- scheelite-type MoSrO4, substitutional Sc on the Sr site, 1 in 4: N12 (remark: doubtful) net spin magnetization integrated over the cell 0.409 μB, largest local spin magnetic moment μ_spin 0.158 μB
- PtNi2Cu5 (I4/mmm): DFT-LDA near-Fermi-level density of states (DOS, window half-width ≈ 0.2 eV) 0.758 states/eV per atom
- BaCuZn2 (R-3m), neutral Cu interstitial, 32-atom cell, from the pure elements: HSE06 hybrid DFT (remark: doubtful: it includes the strain energy of another functional's geometry) defect formation energy 0.38 eV
- Al2Y6C (Fm-3m): HISS computed energy gap 0.00 eV
- 4H-Ag (P63/mmc): r2SCAN+D3(BJ) near-Fermi-level density of states (DOS, window half-width ≈ 0.2 eV) 0.262 states/eV per atom, avg. Fermi velocity v_F 14.29 10⁵ m/s
- VDyO4 (I4_1/a), (0 0 1) slab, 5.6 Å film: SCAN+rVV10 (remark: doubtful: it includes the strain energy of another functional's geometry) γ_surf 0.79 J m-2
- IrSc3O (Cmcm): r2SCAN meta-GGA lattice constant a 3.301 angstrom, unit cell dimension b 11.52 angstrom, unit-cell parameter c 8.477 angstrom
- Po2S3O (Pn-3m): GGA-PBEsol computed energy gap 0.00 eV
- cherepanovite (RhAs), (1 0 0) slab, 14.1 Å film: r2SCAN meta-GGA γ_surf 1.58 J m-2
- Hf2Si (I4/mcm): r2SCAN meta-GGA near-Fermi-level density of states (DOS, window half-width ≈ 0.4 eV) 0.391 states/eV per atom
- InRuLa (P-62m), (10-10) slab, 12.9 Å film: r2SCAN meta-GGA γ_surf 0.97 J m-2
- In3PdZr12 (P4/mmm): r2SCAN meta-GGA lattice constant a 4.438 angstrom, unit-cell parameter c 17.73 angstrom